DFT results

crystal & symmetry & theory & DOS near EF (about ±0.2 eV) [states/eV per atom] \\
\hline
Al3Au2NiZrSc2 & No. 38 & r2SCAN+rVV10 & 0.384 \\